DFT results

HfO2 with a crystalline RuZn overlayer by r²SCAN (remark: a learned potential made the glass) → work function of the separated electrode 4.719 eV, unrelaxed W_sep 1.018 J/m2
Al2O3 with a crystalline Mo3AlN4 overlayer, with 4.5 interfacial O atoms per nm² by r²SCAN (remark: a learned potential made the glass) → work function of the separated electrode 5.604 eV
ZrO2 with a NiZr overlayer by r²SCAN (remark: a learned potential made the glass) → work function of the separated electrode 3.490 eV, unrelaxed W_sep 3.519 J/m2
HfO2 with a BiOs overlayer by r²SCAN (remark: a learned potential made the glass) → work function of the separated electrode 3.885 eV, unrelaxed W_sep 0.152 J/m2
HfO2 with a Fe3Cr overlayer by r²SCAN (remark: a learned potential made the glass) → work function of the separated electrode 4.098 eV, unrelaxed W_sep 2.245 J/m2
largely disordered Be3Hf on amorphous ZrO2 with 7 O/nm² between them by r²SCAN (remark: a learned potential made the glass) → work function of the separated electrode 4.030 eV
crystalline Ti3TaC4 on amorphous HfSiO4 with 2 O/nm² between them by r²SCAN (remark: a learned potential made the glass) → work function of the separated electrode 4.585 eV, unrelaxed W_sep 2.138 J/m2
Al2O3 with a crystalline W3Rh overlayer, with 2 interfacial O atoms per nm² by r²SCAN (remark: a learned potential made the glass) → work function of the separated electrode 4.949 eV, unrelaxed W_sep 3.060 J/m2
largely disordered IrMg on amorphous HfO2 by r²SCAN (remark: a learned potential made the glass) → work function of the separated electrode 3.643 eV, unrelaxed W_sep 3.827 J/m2
largely disordered Be3Pd on amorphous HfO2 with 7 O/nm² between them by r²SCAN (remark: a learned potential made the glass) → work function of the separated electrode 4.130 eV
HfO2 with a largely disordered CaZr overlayer, with 2 interfacial O atoms per nm² by r²SCAN (remark: a learned potential made the glass) → work function of the separated electrode 3.007 eV, unrelaxed W_sep 3.587 J/m2
largely disordered Pt3Tl on amorphous Al2O3 with 2 O/nm² between them by r²SCAN (remark: a learned potential made the glass) → work function of the separated electrode 5.164 eV, unrelaxed W_sep 1.699 J/m2
Al2O3 with a crystalline Mo3Ni overlayer by r²SCAN (remark: a learned potential made the glass) → work function of the separated electrode 4.478 eV, unrelaxed W_sep 1.957 J/m2
Pb3Ru on amorphous Al2O3 by r²SCAN (remark: a learned potential made the glass) → work function of the separated electrode 3.907 eV, unrelaxed W_sep 0.225 J/m2
Al2O3 with a Mn3Pt overlayer by r²SCAN (remark: a learned potential made the glass) → work function of the separated electrode 4.525 eV, unrelaxed W_sep 1.778 J/m2
crystalline TaC on amorphous HfSiO4 with 2 O/nm² between them by r²SCAN (remark: a learned potential made the glass) → work function of the separated electrode 5.490 eV, unrelaxed W_sep 2.598 J/m2